Formula  Symmetry  Functional  Remark  Result
monoclinic H₆N₂Se₄Zn  P2₁, no. 4  r2SCAN with spin–orbit coupling  The undoped crystal's own electrons and holes change the coefficient by 10 μV/K or more up to 10¹⁸ per cm³ at 900 K, and the second set's often at heavier doping and lower temperature too. Those values hang on the gap, and on giving electrons and holes the same relaxation time. r2SCAN usually makes a gap too narrow. HSE06 gives these bands a gap of 1.80 eV  intrinsic conductivity per unit relaxation time (σ/τ) at T = 600 K 6.6e-05 ×10¹⁸ per Ω m s; intrinsic conductivity per unit relaxation time (σ/τ) at T = 900 K 0.0067 ×10¹⁸ per Ω m s
rhombohedral O₁₂Sc₆Se  R-3, no. 148  r²SCAN  -  F_vib(50 K) 73 meV/atom; F_vib(100 K) 72 meV/atom; F_vib(200 K) 66 meV/atom; F_vib(298 K) 54 meV/atom; F_vib(600 K) -20 meV/atom; F_vib(1000 K) -173 meV/atom